First-principles data

pristine copper (111) substrate, surface Cu atom (bonded to 9 Cu, and to N of the adsorbate; 0.1 Å above the adsorbate-free surface's top heavy atom; one of 2 alike) beside intact adsorbed benzotriazole, surface concentration Γ = 1.14 nm⁻²
functional: PBEsol ΔSCF on r2SCAN+rVV10 geometries
remark: its lab check passed, but had no case like this
Cu 2p3/2 binding energy (referenced to the Fermi level, calibrated to one measured line): 932.65 eV
Cu 2p3/2 binding energy shift relative to the substrate peak: -0.16 eV